## stannite-type Cu2S4SnZn, neutral vacancy on the Cu sublattice, relative to the pure elements, supercell of 32 atoms
DFT (PBEsol) results
E_f: 0.79 eV